an O vacancy near the interface of amorphous Al2O3 on amorphous SiO2 (0.5 Å into the amorphous SiO2 from interface 1) was studied in TASK (remark: one site in one model; a metastable level in HSE06; includes a wider rearrangement of the stack; the same calculation in HSE06 missed its lab check), where its ε(+2/+1) − E$_{VBM}$, a-Al$_2$O$_3$ equals 2.64 eV.